1. ordered Si0.5Sn0.375Ge0.125 (Pm-3m): AM05 (remark: doubtful: it includes the strain energy of another functional's geometry) energy of mixing from SiSn and SiGe in the Fm-3m structure 36.87 meV/atom